Calculated properties

Formula; System; Method; Remark; Result
bare anatase TiO2(101); ordered monolayer of the thiol C12H26S (R-SH → RS* + H*, R = dodecyl, H* on a surface anion), 2.58 molecules per nm², 1 per cell; r2SCAN+rVV10 on rev-vdW-DF2 geometries; "this kind of calculation missed its lab check; such changes were mostly too negative; protons moved, so the layer isn't quite the equation's product"; change in work function on coating (the step in the vacuum level, with no band bending) -1.27 eV
adsorbate-free Mo(110) surface; ordered monolayer of the phosphonic acid C4H11O3P (R-PO(OH)2 → RPO3* + H2, R = butyl), 4.09 molecules per nm², 2 per cell; BEEF-vdW on rev-vdW-DF2 geometries; "this kind of calculation missed its lab check; such changes were mostly too negative"; change in work function on coating -1.21 eV